Computed values

Co substituting for Al at the Σ3 (112)[1-10] symmetric tilt grain boundary in CsCl-type RuAl (one solute atom per 0.87 nm²) was studied in r²SCAN (remark: not checked against measurements; the host has moments that may be an artifact), where its Rice-Wang strengthening energy per solute atom (positive = strengthening, negative = embrittling), solute in its most stable site on either fracture surface equals 0.00 eV, its solute-induced change in work of separation, with the solute at its most stable site on either fracture surface equals 0.00 J/m² and its solute segregation energy to the free surface of RuAl, substitutional bulk reference, most favourable site on either fracture surface (negative favours segregation) equals -0.17 eV. Within PBEsol, B at the Ru(0001)/Ta-terminated WC-type TaN(0001) coincidence interface (one solute per 1.01 nm² of interface, lattice-matched at 16:13 surface cells with a 13.9° twist, mismatch strain of 2.2% and 2.2% taken up by TaN) (remark: the same calculation in r2SCAN missed its lab check; an idealized interface, with no sites tried inside the TaN; the conductor would break within itself first) is found to have a Rice-Wang embrittlement energy per solute atom, signed negative for embrittlers and positive for cohesion enhancers, solute ending up on the TaN fracture surface of 0.68 eV. Within PBEsol, substitutional Al on Ni sites at the Σ11 (113)[1-10] symmetric tilt grain boundary of fluorite-type NiSi2 (Γ = 1/0.72 atoms/nm²) (remark: not checked against measurements) is found to have a Rice-Wang strengthening energy per solute atom (positive = strengthening, negative = embrittling), solute left at its as-cleaved site of -1.34 eV. N at the coincidence boundary between Cu (111) and Ru (0001) (one solute per 0.72 nm² of interface, lattice-matched at 13:12 surface cells with a 16.1° twist, mismatch strain of -2.7% and -2.7% taken up by Ru) was studied in RPBE (remark: the same calculation in r2SCAN missed its lab check; an idealized interface, with no sites tried inside the Ru; the conductor would break within itself first), where its Rice-Wang strengthening energy per solute atom (positive = strengthening, negative = embrittling), solute remaining on the Cu surface equals 1.06 eV. Ti at the Σ7 (321)[-111] symmetric tilt grain boundary in fcc Cu (one solute atom per 0.96 nm²) was studied in RPBE (remark: only its sign in r2SCAN was checked against measurements), where its Rice-Wang strengthening energy per solute atom (positive = strengthening, negative = embrittling), solute left at its as-cleaved site equals 0.78 eV. P substituting for Al at the Σ5 (210)[001] symmetric tilt grain boundary in L12 Al3Sc (one solute atom per 1.12 nm²) was studied in r²SCAN (remark: not checked against measurements), where its Rice-Wang strengthening energy per solute atom (positive = strengthening, negative = embrittling), solute left at its as-cleaved site equals -0.39 eV, its change in the Griffith work of interfacial separation due to the solute (solute left at the site where cleavage finds it) equals -0.06 J/m² and its free surface segregation energy E_seg (bulk Al3Sc substitutional reference, solute not moved from its as-cleaved site, exothermic negative) equals -1.36 eV. interstitial H at the metastable form of the coincidence interface of IrAl(110) with O-terminated α-quartz SiO2(0001) (one solute per 1.27 nm² of interface, lattice-matched at 10:6 surface cells with a 0° twist, mismatch strain of 1.4% and -0.6% taken up by SiO2) was studied in r²SCAN (remark: this method missed its lab check; an idealized interface, with no sites tried inside the SiO2; the partner has distorted; the clean interface may be only metastable; the host has moments that may be an artifact; the conductor would break within itself first; the fracture surfaces are metastable; the bare oxygen-rich face may have a lower form), where its Rice-Wang embrittlement energy per solute atom, signed negative for embrittlers and positive for cohesion enhancers, solute ending up on the IrAl fracture surface equals 0.25 eV and its W_sep(segregated) − W_sep(clean) per unit area, solute on the IrAl fracture surface equals 0.03 J/m². Within r²SCAN, Co at the coincidence interface of Rh(111) with N-terminated TiN(111) (one solute atom per 1.00 nm², matched at 16:13 surface cells, rotated by 13.9°, TiN strained by -0.4% and -0.4%) (remark: this method missed its lab check; an idealized interface, with no sites tried inside the TiN; the host has moments that may be an artifact) is found to have a Rice-Wang embrittlement energy per solute atom, signed negative for embrittlers and positive for cohesion enhancers, solute ending up on the TiN fracture surface of -0.36 eV and a W_sep(segregated) − W_sep(clean) per unit area, solute on the TiN fracture surface of -0.06 J/m². Within RPBE, Si at a Σ = 5 (001) twist boundary in fcc Ir (Γ = 1/0.74 atoms/nm²) (remark: only its sign in r2SCAN was checked against measurements) is found to have a Rice-Wang strengthening energy per solute atom (positive = strengthening, negative = embrittling), solute left at its as-cleaved site of -0.45 eV. Ta at the coincidence boundary between Mo (110) and Ru (0001) (one solute per 1.05 nm² of interface, lattice-matched at 15:16 surface cells with a 24.7° twist, mismatch strain of 3% and 0.9% taken up by Ru) was studied in RPBE (remark: the same calculation in r2SCAN missed its lab check; an idealized interface, with no sites tried inside the Ru), where its Rice-Wang strengthening energy per solute atom (positive = strengthening, negative = embrittling), solute remaining on the Ru surface equals 0.99 eV. Within RPBE, P substituting for Al at the coincidence interface of NiAl(110) with Ta-terminated WC-type TaN(0001) (one solute per 1.51 nm² of interface, lattice-matched at 13:20 surface cells with a 16.1° twist, mismatch strain of 1.5% and -0.6% taken up by TaN) (remark: the same calculation in r2SCAN missed its lab check; an idealized interface, with no sites tried inside the TaN; the conductor would break within itself first) is found to have a Rice-Wang embrittlement energy per solute atom, signed negative for embrittlers and positive for cohesion enhancers, solute ending up on the TaN fracture surface of -0.01 eV. Within RPBE+D4, interstitial H at the coincidence interface of Si-terminated CoSi2(111) with two sheets of graphene (one solute atom per 1.10 nm², matched at 3:7 surface cells, rotated by 10.9°, graphene strained by 0.1% and 0.1%) (remark: the same calculation in r2SCAN missed its lab check; an idealized interface, with no sites tried inside the graphene) is found to have a W_sep(with solute) − W_sep(clean) per solute atom (Rice-Wang, solute on the graphene fracture surface) of 2.04 eV.